First-principles data

Bi2 N1 P1 in P-62m | r²SCAN+rVV10 | magnetic moment: 0.00 μB per atom
Cu1 O4 V1 Zn1 in I212121 | r²SCAN+U+rVV10 | magnetic moment: 0.00 μB per atom